r2SCAN+rVV10 gives an unsupported (101) nanosheet comprising 6 cationic layers of t-HfO$_2$ (P42/nmc) (indexed on a 3.6 × 3.6 × 5.2 Å cell, 1×2 cell, bare, doped with 2 Y for Hf and 1 O vacancy per 89 Å² cell, dopants in the outermost cation layer) (remark: not checked against measurements; the doped film is only metastable) a solution energy (taking up bixbyite Y2O3 and giving off monoclinic HfO2) of -1.064 eV per Y and a change on doping in the vacuum-level step (face near the dopants minus far face) of -0.15 eV.

one-shot HSE06 on r2SCAN+rVV10 orbitals and geometries predicts that a substrate-free Hf$_{0.5}$Zr$_{0.5}$O$_2$ film with a thickness of 6 cation layers, cut parallel to the (100) plane of the polar Pca21 crystal (polar axis c, Hf and Zr in alternate planes, 1×2 cell, bare, doped with 2 Y for Hf and 1 O vacancy per 51 Å² cell, dopants in the middle layers) (remark: not checked against measurements; the doped film is only metastable) has a solution energy (taking up bixbyite Y2O3 and giving off monoclinic HfO2) of 0.586 eV per Y.